{"compound": "Sr₂Pd₃As₃", "space_group": "Immm, No. 71", "method": "r²SCAN", "R at λ = 450 nm [%]": 39, "R at λ = 550 nm [%]": 40, "R at λ = 633 nm [%]": 44, "R at λ = 650 nm [%]": 44}
{"compound": "WMo₆Cr", "space_group": "P4/mmm, No. 123", "method": "r²SCAN", "R at λ = 450 nm [%]": 59, "R at λ = 550 nm [%]": 60, "R at λ = 633 nm [%]": 58, "R at λ = 650 nm [%]": 58}
{"compound": "CuAl₅", "space_group": "P4/mmm, No. 123", "method": "r²SCAN", "R at λ = 450 nm [%]": 85, "R at λ = 550 nm [%]": 83, "R at λ = 633 nm [%]": 78, "R at λ = 650 nm [%]": 78}
{"compound": "Sc₄SnSe₃", "space_group": "I4/mmm, No. 139", "method": "r²SCAN", "R at λ = 450 nm [%]": 38, "R at λ = 550 nm [%]": 38, "R at λ = 633 nm [%]": 37, "R at λ = 650 nm [%]": 37}